Computed values

Formula, Functional, Remark, "Formation energy E_f with respect to gaseous CH4, NH3 and H2 [eV]"
N(CH3)2 adsorbate on the Al/Co-terminated CoAl(110) facet, optB88-vdW//rev-vdW-DF2, the same calculation in rev-vdW-DF2 missed its lab check, 1.16